Simulation summary

At the DFT-HSE06 level, monoclinic In16PbSe7S16 (space group C2, no. 5) shows a formation energy of -0.6 eV per atom. At the r2SCAN+rVV10 level, tetragonal BeCdTe2 (space group P-4m2, no. 115) shows a magnetic moment of 0.0 μB per atom. According to DFT-HSE06, tetragonal CuNdCl4 (space group I41/a, no. 88) (remark: 4f levels left out) has a computed band gap of 3.9 eV. At the DFT-r2SCAN level, cubic ZrThO4 (space group Fd-3m, no. 227) shows a magnetic moment of 0.0 μB per atom.